crystal & symmetry & system & functional & remark & average volume per atom [Å^3/atom] \\
\hline
BiLa2F2Cl & P4mm, tetragonal & - & PBE & - & 23.2 \\
SnZrS4 & P-3m1, trigonal & - & PBE+D3(BJ) & - & 22.2 \\
TiNbCN & P3m1, trigonal & - & MACE-MPA-0 (machine-learned potential) & - & 10.8 \\
ordered Hf0.5Zr0.5N & P4/mmm, tetragonal & - & WC & - & 11.6 \\
ordered Ge0.3Si0.7 & Cm, monoclinic & - & PET-OMAD-S (machine-learned potential) & - & 20.7 \\
VTa2C2Si & I4mm, tetragonal & - & MACE-MPA-0 (machine-learned potential) & - & 13.1 \\
ordered MoS0.5Se1.5 & P-3m1, trigonal & - & GFN1-xTB (tight binding) & doubtful: it relaxed to a cell whose proportions differ from the given one's by over 8% & 19.7 \\
AlGaIn2Se6 & R3, rhombohedral & - & PBE+D3(BJ) & - & 23.4 \\
GaIn2As3 & Imm2, orthorhombic & biaxial ε∥ = -1%, (001) plane & PBE & - & 27.2 \\
HgMoTa2 & Fm-3m, cubic & P = 4 GPa & PBE & - & 17.7 \\
Al3As2Sb & I-4m2, tetragonal & - & PBEsol & - & 24.9 \\
HgCdSSe & R3m, rhombohedral & biaxial ε∥ = -1%, (0001) plane & PBEsol & - & 26.6 \\
LiAuO & I4/mmm & - & PBE & - & 13.9 \\
BAlAsSb & Pmm2 & - & LDA & - & 20.0 \\
AlAuN2 & R3m, rhombohedral & - & PBE & - & 12.7 \\
RhCo & P-6m2 & -2% biaxial strain in the (0001) plane & LDA & doubtful & 11.5 \\